First-principles data

Calculations on Nd$_3$CoB$_4$ in Immm, #71 with PBE (remark: 4f levels left out) yield a calculated gap between filled and empty bands at the mesh's k-points, which can be wider than the band gap (0 if under 0.1 eV) of 0.00 eV.
With LDA, we obtain for zinc-blende cadmium sulfide in F-43m, No. 216 a bulk modulus of 76 GPa. Experiment gives CdS (greenockite, P63mc) a bulk modulus of 60.7 GPa (single crystal, 298 K, adiabatic, constant electric field).
Calculations on GeSi3 in P3m1 with PBEsol yield a calculated band gap of 0.28 eV.
With SevenNet-0 (machine-learned potential), we obtain for NiCo$_{5}$Mo$_{2}$Ti$_{2}$ in P4/mmm, No. 123 an elastic constant C11 of 149.7 GPa, an elastic constant C12 of 204.0 GPa, an elastic constant C13 of 173.1 GPa, an elastic constant C33 of 277.6 GPa and an elastic constant C44 of 65.86 GPa.
Calculations on WMoS4 in P-6m2 (+2% biaxial strain in the (0001) plane) with PET-OMat-S+D3(BJ) (machine-learned potential) (remark: without LO-TO splitting) yield a top optical phonon of 454 cm⁻¹.
Calculations on Al$_{2}$AgPtRu$_{2}$ in P4mm, No. 99 with PBE yield a density of 10.45 g/cm³, a mean distance to the nearest neighbour of 2.635 Å, a lattice constant a of 2.962 Å, a lattice constant c of 10.12 Å and a mean distance from the Ag site to its 13 nearest neighbours of 2.888 Å.
With r2SCAN, we obtain for YGaN$_{2}$ in P-4m2, No. 115 a mean electron mass of 0.23 electron masses.
With PBE, we obtain for GaIn$_{3}$O$_{6}$ in R3, No. 146 (strained +1.2% in shear between [0001] and [11-20]) a mean distance to the nearest neighbour of 2.076 Å, a shortest distance from In to its first shell of neighbours of 2.129 Å and a longest distance from In to its first shell of neighbours of 2.320 Å.